Computed values

When the (110) surface of NbW2Ge2Si4 (I4mm) (6.9 Å film) is calculated with BLYP, the WF is 3.73 eV.

When the (100) surface of Hf4CN (I41md) (7.5 Å film) is calculated with HSE06, the WF is 3.56 eV.

When the (100) face of Zn₂BaSi₂ (I4/mmm, tetragonal) (slab thickness = 8.9 Å) is calculated with PBEsol, the WF is 3.24 eV.

When the (010) face of ZnRhCa (Pnma, orthorhombic) (slab thickness = 4.4 Å) is calculated with r²SCAN+SOC, the WF is 3.18 eV.

We ran r2SCAN on a sheet of 1T-cobalt diselenide (thickness of 2 layers) and found that its WF is 5.72 eV.

We ran PBEsol on the (110) surface of Ni2CuAl (Pmmm) (8.2 Å film) and found that its WF is 4.93 eV.

We ran r2SCAN on the (010) face of CrHf₂N₃ (Immm, orthorhombic) (slab thickness = 8.9 Å) and found that its WF is 2.38 eV.

We ran optB88-vdW on the (110) face of Sc₃Se (I4̄, tetragonal) (slab thickness = 7.8 Å) (remark: doubtful: the result may have an error that comes from the set-up or the analysis) and found that its WF is 2.59 eV.

We ran HSE06 on a (100) film of PdMgSr (roughly 8 angstroms thick) and found that its WF is 3.57 eV.

When the (001) surface of Mn2Pd3 (I4/mmm) (15.5 Å film) is calculated with PBEsol+SOC (remark: not the ground state), the WF is 4.80 eV.

When the (11-20) surface of RuCo3Cu (R3m) (5.1 Å film) is calculated with PBEsol, the WF is 4.52 eV.

We ran r2SCAN on the (001) face of PtIr (I4₁/amd, tetragonal) (slab thickness = 11.6 Å) and found that its WF is 5.71 eV.

We ran r2SCAN on a neutral Cr-on-Li antisite in a sheet of LiCrBr4 (36-atom cell) and found that its WF is 5.35 eV.

When the (100) face of Ni₅Pd₂Fe (I4/mmm, tetragonal) (slab thickness = 3.6 Å) is calculated with r2SCAN, the WF is 4.86 eV.

We ran r²SCAN+SOC on the (112̄0) face of InZnMg (P6̄m2, hexagonal) (slab thickness = 11.6 Å) and found that its WF is 4.17 eV.

We ran HSE06 on the (101) face of Ir₂Ta (I4₁/amd, tetragonal) (slab thickness = 7.7 Å) and found that its WF is 4.54 eV.

When the (010) face of Ga₂PSb (C2/m, monoclinic) (slab thickness = 7.3 Å) is calculated with HISS, the WF is 4.69 eV.

When the (110) face of YCa₄Se₅ (I4/mmm, tetragonal) (slab thickness = 11.6 Å) is calculated with r2SCAN, the WF is 2.28 eV.

We ran PBEsol on the (0001) face of Pd₂TeSe₆ (P3̄1m, trigonal) (slab thickness = 14.5 Å) and found that its WF is 5.11 eV.

We ran r2SCAN on a (110) film of Pt₄Co₅ (around 11 Å thick, {100} surface in the parent cubic setting) and found that its WF is 5.03 eV.

We ran HSE06 on the (100) face of MoNb₈ (I4/mmm, tetragonal) (slab thickness = 9.8 Å) and found that its WF is 3.58 eV.

When the (0001) face of AgPt₈ (P3̄1m, trigonal) (slab thickness = 20.4 Å) is calculated with r2SCAN, the WF is 5.69 eV.

We ran r²SCAN+SOC on the (001) face of CuMo₅Nb₆ (Immm, orthorhombic) (slab thickness = 20.2 Å) and found that its WF is 4.73 eV.

We ran r²SCAN+SOC on the (001) face of CuIr (P4/nmm, tetragonal) (slab thickness = 14.0 Å) and found that its WF is 5.67 eV.